DFT results

r²SCAN gives Zr6Ag3AlIn2 [Cmmm] an average distance between In and its 12 nearest neighbours of 3.090 Å.